Simulation summary

Zn_Ta in a-Ta2N, average over sites by PBEsol on r2SCAN geometries (remark: not checked against measurements; a learned potential made the glass) => ΔE_sub, reference: bulk Zn, bulk Ta 1.68 eV
isolated Fe atom on defective free-standing ML 1T-HfSe2 (one V_Se, upper Se sublayer) by RPBE on r2SCAN+rVV10 geometries (remark: not checked against measurements; assumes that the spin changes freely) => Ea for penetration of the sheet from above, from the landing site 0.83 eV, ΔE‡ for upward passage through the sheet, relative to the landing site on the lower face 1.31 eV
H3O⁺-mediated Si–N bond hydrolysis in Si(OH)3–N(CH3)2 (SiCN cluster model) in aqueous solution, 3 extra explicit H2O, [etchant] = 1 M, associative pathway by ωB97M-V/SMD//B3LYP-D4 (remark: this method missed its lab check) => electronic energy change on forming the reactant complex from the isolated reactants -104.1 kJ mol⁻¹, electronic energy of the Si–O bond-forming first transition state with respect to the separated reactants -93.4 kJ mol⁻¹, electronic energy ΔE of the addition intermediate referenced to the free reactants -106.9 kJ mol⁻¹, ΔEel(TS2, Si–N cleavage + 4 H transfers) vs. separated reactants -60.3 kJ mol⁻¹, ΔE_elec of the product complex vs. separated reactants -171.6 kJ mol⁻¹
cubic elemental silicon (Si) (No. 227), interstitial Ni at the coherent twin boundary on (111), charge state 0 by r2SCAN (VASP) => net atomic charge of Ni from Bader analysis, lowest-energy site in the fault -0.3 e, minimum Ni–Si separation for the most stable site within the fault 2.216 Å, Bader charge of Ni far from the fault -0.3 e, shortest Ni–Si bond length far from the fault 2.290 Å, relaxation volume far from the fault 4.1 Å^3
NO on H-terminated Si0.5Ge0.5(100)-(2×1), with one H per dimer atom, coverage 0.82 per nm², reacted: its N on 1 Ge and 1 Si, inserted into a surface bond, and in the surface 1 Ge-Si bond opened by RPBE-D3//r2SCAN+rVV10 (remark: not checked against measurements; one random arrangement of the alloy; other products may be lower) => reactive adsorption energy E_ads vs. gas-phase adsorbate (more negative = stronger binding) -0.80 eV
Cu(111) with one top-layer Cu atom replaced by Hf by rev-vdW-DF2 => z(Hf) − z(top atoms of clean surface) 0.29 Å, off-centre displacement of the hafnium atom 0.29 Å, distance from the hafnium atom to its nearest copper neighbor 2.61 Å, Bader net atomic charge Q(Hf) 1.28 e, largest atomic displacement in the host lattice 0.05 Å
tetragonal Ag3Ca5 (No. 140), r2SCAN lattice parameters and atomic positions by r2SCAN + Boltzmann transport with a constant mean free path (remark: this method missed its lab check) => apparent carrier density 1/(e·abs(⟨RH⟩)) at 295 K 1.21 ×10²² cm⁻³, Hall mobility at 295 K divided by the mean free path in nm 2.47 cm2/V·s
cubic molybdenum (Mo) (No. 229), free-standing 1.78 nm thick (110) film, thickness: 8 atomic layers, top-side adsorbate: ordered H at 7.1 atoms/nm², temperature: 300 K, transport direction: [1-1-1] by RPBE on rescaled r2SCAN geometries (remark: not checked against measurements) => Sharvin conductance per unit width with EF shifted by -0.2 eV 24.8 G₀/nm, Sharvin conductance per unit width with EF shifted by -0.1 eV 26.6 G₀/nm, Sharvin conductance per unit width with EF shifted by +0.1 eV 28.3 G₀/nm, Sharvin conductance per unit width with EF shifted by +0.2 eV 30.5 G₀/nm
reaction H2* → 2 H* on Al-terminated γ-TiAl(110) by rev-vdW-DF2 (remark: this method missed its lab check; a lower path, on which other bonds change too, may exist) => Ea from the adsorbed reactant 0.89 eV, energy of the activated complex relative to the reactant in the gas phase 0.84 eV
PtAl2 (Fm-3m), Pt vacancy by RPBE + transition-state theory with r2SCAN vibrations (remark: the same calculation in r2SCAN missed its lab check on diffusion in compounds; a lower path may exist) => base-10 logarithm of the defect diffusivity in cm²/s at 300 °C -24.0
amorphous SiCN:H with a hydrogen content of 39 at.% (simulation cell Si36N22C28H54), reaction Si-H + NH3 → Si-NH2 + H2 of one molecule with one Si-H bond, at one 1.49 Å bond picked as typical, with the attacked Si bonded to 1 H and 3 C, and the leaving H to 1 Si, at the transition state by r2SCAN+rVV10 (remark: the glass is a bond-switching model) => imaginary-mode wavenumber with the rest of the host held rigid 1074 cm⁻¹, leaving-group distance d(Si–H_lg) at the attacked Si 1.96 Å, Si(attacked)–N(molecule) distance 1.90 Å, internuclear distance r from the transferred H to the N of the attacking molecule 1.16 Å, H(leaving)–H(transferred) distance 1.22 Å
CH3CNCH adsorbed on IrAl(110) exposing both Al and Ir atoms by rev-vdW-DF2 => shortest C–Ir bond length between adsorbate and surface 1.99 Å, d_max(C-H) within the adsorbate 1.11 Å, d_max(C-N) within the adsorbate 1.34 Å, carbon–carbon bond length in the adsorbate 1.51 Å
homonuclear pair of neutral lanthanum atoms in isolation, different orbitals for different spins, lowest state found by scalar-relativistic PBE0 (remark: unlike r2SCAN's) => net number of unpaired spins at a separation of 0.4 Å 2, net number of unpaired spins at a separation of 2 Å 0.00, net number of unpaired spins at a separation of 2.6 Å 0.00
one Ti atom on suspended single-layer 1H-MoSe2 with two adjacent Se2 double vacancies, each an empty column by r2SCAN+rVV10 (remark: not checked against measurements; leaving the opening costs more) => through-sheet diffusion barrier from where the atom lands 0.86 eV, through-sheet diffusion barrier from the deepest site 0.89 eV
unsaturated bond on a Ga atom bonded to three N atoms, close to the interface of Al2O3 on Al0.25Ga0.75N(0001), 0.9 Å into the Al0.25Ga0.75N from interface 1, the Ga face, (0001), of Al0.25Ga0.75N against Al2O3, total charge 0, reaction: Ga-H + H2O → Ga-OH + H2 by HSE06 + transition-state theory with a kT/h prefactor (remark: one path at one site in one model; the products have a lower arrangement; not checked against measurements) => base-10 logarithm of the reverse rate constant (s⁻¹) including zero-point energy at 125 °C 3.5, base-10 logarithm of the reverse rate constant (s⁻¹) including zero-point energy at 400 °C 7.6
(0001)-oriented α-Al2O3 with a hydroxylated surface (15.3 bridging OH sites/nm²), band of the O-C stretch of CH3 bonded to O (mixed with the rock of CH3 bonded to O; the higher in wavenumber of 2 such; one mode per cell) at the reacting site after the step O-H* + Hf(OMe)4 → O-Hf(OMe)3* + MeOH, simulation cell of 1.4 nm² by rev-vdW-DF2 (remark: not checked against measurements; the product may have lower forms) => per-cell infrared absorption intensity for light polarized normal to the surface 60 km/mol